* Si substituting for Ni at the (110) twin boundary in MnP-type NiSi, 1.47 solute atoms per nm²: PBEsol (remark: not checked against measurements) segregation energy from the same sort of site in bulk NiSi (negative if bound) (most stable site) -0.45 eV